- Bi3SbO7 (Cmcm), carriers: both: HSE smallest HSE06 direct gap between the top two valence bands near the band edge 0.00 eV, heavier-to-lighter carrier ratio of average effective masses (HSE06) 1.19, HSE06 mean effective mass m* of the heavier charge carrier 2.18 m0
- ordered ZnTe0.25S0.75 (Pmn21, #31): HSEsol electronic contribution to the dielectric constant 5.83, lowest zone-center optical phonon frequency 56 1/cm, maximum zone-center phonon frequency with LO-TO splitting 345 1/cm
- ruthenium sesquisilicide (Pbcn, #60): MPB, on r²SCAN with the gap of HSE06 (remark: the shortest wavelength that was tried) short-wavelength limit of anomalous group-velocity dispersion in a waveguide 1264 nm
- yttrium diselenide (Immm, #71): r²SCAN formation energy from the elements -1.80 eV atom⁻¹
- CuNbO3 (C2/m, #12): HSEsol formation energy from the elements -2.10 eV atom⁻¹
- Ga2GeS (I-42d, #122): the RPA on the rivals' mixture (on r²SCAN's orbitals) energy above the mixture of competing phases (RPA) 14 meV per atom
- Sc5S6 (C2/m, #12), wavelength: 633, thickness: 10: GGA-PBEsol difference in reflectivity between polarization directions at a wavelength of 633 nm 2 points, volume-normalized absorption cross-section of a small spherical particle in water, averaged over λ = 400–700 nm 10.2 μm² per μm³, volume-normalized absorption cross-section of a small spherical particle in water, averaged over λ = 700–1350 nm 26.8 μm² per μm³, mean imaginary relative permittivity ε″ due to interband transitions in the 800–2500 nm range 9.5
- Ta2Si (I4/mcm), (101) surface: r²SCAN WF 3.98 eV
- (1 1 2) TbNiGa4 surface (Cmcm, #63), non-spin-polarized: r²SCAN WF 4.22 eV
- BeCdSn2As4 (I-42m, #121): r²SCAN+rVV10 cell volume per atom 24.7 Å3/atom
- HgAs2O6 (P-31m, #162): r²SCAN formation energy from the elements -1.13 eV atom⁻¹
- (3 1 0) strontium metatantalate surface (Pbcn, #60): r²SCAN E_surf 1.15 J/m2